Calculated properties

Q: What does SCAN give for Sb replacing Ru (SbRu) in Ru2Al3 in I4/mmm, #139 (1/10 substitution) (remark: doubtful: it includes the strain energy of another functional's geometry)?
A: The ΔE_sub is 3.80 eV.

Q: What does r²SCAN give for Pd7In3 in C2/m?
A: The minimum nearest-neighbour distance is 2.694 Å.

Task: estimate the GGA-PBEsol result for CaZn3PS2Cl in Immm, #71 (remark: doubtful: the cell and its end members may not have kept one structure).
Answer: energy of mixing ΔE_mix (reference states: Ca4PS2Cl and Zn4PS2Cl, both in space group I4/mmm) 66.52 meV atom⁻¹

Q: What does PET-OMat-S (machine-learned potential) give for a neutral missing Ag atom (VAg) in MgY3Ag4 in P4/mmm, #123 (pure-element reservoirs, 32-atom supercell)?
A: The defect formation energy is 1.16 eV.

Task: estimate the GGA-PBEsol result for BeCdSe2 in I-42d.
Answer: c33 80.40 GPa, c44 38.02 GPa, isotropic Poisson ratio (VRH) 0.305, longitudinal sound speed in the polycrystalline material 4.398 km s⁻¹, transverse sound velocity vt of the polycrystalline aggregate 2.329 km s⁻¹ and Debye temperature from elastic wave velocities 277.9 K

Q: What does GGA-PBEsol give for the (10-10) Fe2CoNi3 surface in P-3m1, #164 (4.3 Å slab)?
A: The mean nearest-neighbor separation is 2.350 Å, the separation of the film's two opposite outermost atomic planes is 3.250 Å and the minimum nearest-neighbour distance is 2.319 Å.

Measurements on undoped FeVO4 (phase I, P-1) find a band gap of 2.1 eV.
Task: estimate the CAM-B3LYP result for a neutral missing vanadium atom (Va_V) in FeVO4 in Imma, #74 (periodic cell with 24 atoms) (remark: doubtful).
Answer: computed largest energy gap near the Fermi level 4.527 eV, computed electronic gap between occupied and empty levels 4.527 eV, cell spin magnetic moment 1 μB and largest local spin magnetic moment μ_spin 3.417 μB

Task: estimate the r²SCAN result for neutral interstitial O (O_i) in Nb5Ge3 in P63/mcm, #193 (in the germanium-rich limit, using a cell of 32 atoms).
Answer: defect formation energy -4.21 eV

Q: What does PBEsol+DMFT give for a (0001) thin film of Ti6Al2O (around 9 Å in thickness, indices relative to the ordered structure's axes)?
A: The maximum long-time d-shell magnetic moment in the paramagnetic phase is 0.460 μB, the largest equal-time local magnetic moment of any d shell is 1.700 μB and the quasi-particle mass in units of the bare band mass is 1.369.

Task: estimate the r²SCAN result for the (100) ScAlGe surface in P4/nmm, #129 (3.9 Å slab).
Answer: mean nearest-neighbor separation 2.651 Å, separation of the film's two opposite outermost atomic planes 2.264 Å and minimum nearest-neighbour distance 2.607 Å

Q: What does HSE give for the (100) SrIrSi surface in P4/nmm, #129 (10.2 Å slab) (remark: doubtful)?
A: The electronic DOS in a window of about ±0.2 eV centered on the Fermi energy is 0.539 states/eV per atom.

Task: estimate the r2SCAN+D3(BJ)-ATM result for a neutral O interstitial in La8SiBi5 in I-4 (28-atom cell).
Answer: electronic DOS in a window of about ±0.4 eV centered on the Fermi energy 0.775 states/eV per atom

Task: estimate the r²SCAN result for Sn substituting for V in YVO4 in I41/amd (1 in 6).
Answer: unit-cell parameter a 7.156 Å, cell parameter along the c axis 6.406 Å, average of the 4 shortest interatomic distances from the doping site 1.929 Å and relative change in volume per atom 2.464 %

Q: What does GGA-PBEsol give for Au replacing Rh (AuRh) (site 1 of 4) in Rh8Pt3 in C2/m, #12 (1/24 substitution)?
A: The electronic DOS in a window of about ±0.4 eV centered on the Fermi energy is 1.500 states/eV per atom.

Task: estimate the DFT-LDA result for Ti10BC5Si4 in P2/m, #10 (remark: doubtful: it includes the strain energy of another functional's geometry).
Answer: E_form -0.85 eV atom⁻¹

Task: estimate the MACE-MPA-0 (machine-learned potential) result for Mg7Zn2Al2 in C2/m, #12 (remark: without LO-TO splitting).
Answer: maximum zone-center phonon frequency (no LO-TO splitting) 278 1/cm

Q: What does r2SCAN+rVV10 give for a neutral missing S atom (VS) in Pd2Te2SeS in P21, #4 (periodic cell with 24 atoms)?
A: The average displacement of first-nearest-neighbor atoms away from the defect site is -0.058 Å and the maximum change in position of a host atom is 1.577 Å.

Q: What does rVV10 give for a sheet of Zr3S5Te in P31m (2 layers) (remark: doubtful)?
A: The ionization energy is 6.00 eV.

Q: What does r²SCAN give for the (110) surface of In3Ga2Sn2 in C2/m (9.1 Å film) (remark: doubtful: it includes the strain energy of another functional's geometry)?
A: The specific surface energy is 0.34 J m-2.

Q: What does r2SCAN+rVV10 give for Mn2FePtNi4Pd4 in P1, #1 (remark: doubtful: it includes the strain energy of another functional's geometry)?
A: The energy of mixing ΔE_mix (reference states: Mn2FePtNi8 and Mn2FePtPd8, both in space group Cm) is 38.65 meV atom⁻¹.

Q: What does r²SCAN give for Ti3Co3RuAl in C2221?
A: The E_form is -0.59 eV atom⁻¹.

Q: What does r²SCAN give for Zn replacing Al (ZnAl) in GaAl2BP4 in Amm2, #38 (1/8 substitution)?
A: The unit-cell parameter a is 3.672 Å, the cell parameter along the b axis is 7.382 Å, the cell parameter along the c axis is 10.67 Å, the average of the 4 shortest interatomic distances from the doping site is 2.339 Å and the relative change in volume per atom is -0.546 %.

Task: estimate the r²SCAN result for Ca2AgZn2P3 in P63/mmc, #194.
Answer: unit-cell parameter a 4.162 Å and cell parameter along the c axis 21.27 Å

Q: What does GGA-PBEsol give for Zr2NbAu in P4/mmm, #123?
A: The electronic DOS in a window of about ±0.2 eV centered on the Fermi energy is 0.988 states/eV per atom, the mean magnitude of the group velocity on the Fermi surface is 3.789 10⁵ m/s, the modulus of rigidity (Hill average) is 42.13 GPa, the VRH-averaged elastic modulus E is 114.8 GPa, the c11 is 178.1 GPa and the c12 is 138.2 GPa.

Task: estimate the r²SCAN result for Si replacing Ga (SiGa) in CaAg3Ga2 in P6/mmm, #191 (1/12 substitution).
Answer: ΔE_sub 0.60 eV

Task: estimate the GGA-PBEsol result for VWCo2Ge2 in Pmn21.
Answer: electronic DOS in a window of about ±0.4 eV centered on the Fermi energy 0.823 states/eV per atom and energy of mixing ΔE_mix (reference states: VCoGe and WCoGe, both in space group Pnma) -5.711 meV atom⁻¹

Q: What does PET-OMat-S (machine-learned potential) give for neutral antisite Ge on the S sublattice (GeS) (5-fold site) in Ge6S3SeTe2 in P1, #1 (pure-element reservoirs, 24-atom supercell) (remark: doubtful)?
A: The defect formation energy is 1.46 eV.

Q: What does r²SCAN give for Eu2Cu3AuGe4 in C222, #21 (remark: doubtful: it includes the strain energy of another functional's geometry)?
A: The energy of mixing ΔE_mix (reference states: EuCu2Ge2 and EuAu2Ge2, both in space group I4/mmm) is 0.487 meV atom⁻¹.

Q: What does PBEsol+U give for MgAg2I4 in I-42m, #121?
A: The computed Eg is 2.21 eV.

Task: estimate the HSE result for the (100) La2NBi surface in P4/nmm, #129 (4.8 Å slab) (remark: doubtful: it includes the strain energy of another functional's geometry).
Answer: specific surface energy 0.71 J m-2

Measurements on bulk PtAl2 (Fm-3m) find a band gap of 0 eV (a metal, no gap).
Task: estimate the r2SCAN+SOC result for the (311) fluorite-type PtAl2 surface (3.6 Å slab).
Answer: computed Eg 0.00 eV

Task: estimate the PET-OMat-S (machine-learned potential) result for Ca4Ir4RuAu3 in P2/m, #10.
Answer: bulk modulus 118 GPa